Simulation summary

cubic Cl3Eu2F [Pn-3m, No. 224] / DFT-PBE (remark: doubtful: it includes the strain energy of another functional's geometry) / mixing enthalpy with respect to Fm-3m EuF2 and Fm-3m EuCl2 113.9 meV per atom